HSE06+D3(BJ) gives a (V_S + 2H) defect near the interface of amorphous HfO2 with a MoS2 monolayer (1.5 Å into the monolayer MoS2 from interface 1) (remark: one site in one model; the passivant doesn't stay bonded at the defect; a broken-symmetry spin state; its depth differs with its charge; this method missed its lab check) a trap level E_t(+1/0) measured from E_V of the MoS2 monolayer of 1.79 eV.
HSE06+D3(BJ) predicts that the sulfur vacancy with an added fluorine atom near the interface of amorphous Al2O3 deposited on monolayer MoS2 (1.5 Å into the monolayer MoS2 from interface 1) (remark: one site in one model; this method missed its lab check) has a trap level E_t(+1/0) measured from E_V of the MoS2 monolayer of 1.22 eV and a trap level E_t(0/-1) measured from E_V of the MoS2 monolayer of 1.98 eV.
HSE06+D3(BJ) gives a near-interface hydrogen interstitial in a-SiO2/ML-MoS2 (0.4 Å into the monolayer MoS2 from interface 2, bonded to 1 O at charge +1, bonded to 1 S at charge -1) (remark: one site in one model; not converged with the cell's size; this method missed its lab check) a trap level E_t(0/-1) measured from E_V of the MoS2 monolayer of 1.79 eV, a (0/-1) charge transition level relative to the monolayer MoS2 CBM, measured downward of 0.33 eV, a defect level (0/-1) above E_V of a-SiO2 of 4.56 eV and a trap depth below the conduction band of amorphous SiO2, 0/-1 transition of 2.91 eV.